Calculated properties

| crystal | symmetry | system | method | remark | net spin moment of the cell [μB] | largest spin moment on one atom [μB] |
|---|---|---|---|---|---|---|
| BaMg2MnSe4 | Cmcm, orthorhombic | neutral vacant Mg site, 32-atom host supercell | DFT-PBEsol | doubtful: it relaxed to a cell whose proportions differ from the given one's by over 8% | 0.664 | 3.845 |
| Al2Fe3Si3 | P-1, triclinic | Nb-for-Al substitution (15-fold site), 1 out of 8 | HLE17 | doubtful | 2 | 1.354 |